First-principles data

Pb4CdSeS2Te2 in C2/m by DFT-HSE06 -> average distance between Se and its 6 nearest neighbours 2.994 angstrom, average distance between S and its 6 nearest neighbours 2.971 angstrom